DFT results

Within optB88-vdW//rev-vdW-DF2, SiHI2 adsorbed on Si-terminated MnP-type RhSi(011) (axes b < a < c) precovered with 10.1 F per nm² (1.58 nm² cell) (remark: the same calculation in rev-vdW-DF2 missed its lab check on clean surfaces; the surface itself rearranges; the layer rearranges into a lower form than its reference; the layer has a lower arrangement that the search missed; may include a further rebuilding of the surface) is found to have a formation energy (against HI(g), SiH4(g) and H2(g)) of -3.36 eV.